LaSb2O4I (P4/mmm, #123) by PBEsol → lowest Γ-point phonon frequency excluding acoustic modes (imaginary reported as negative) 42.69 cm-1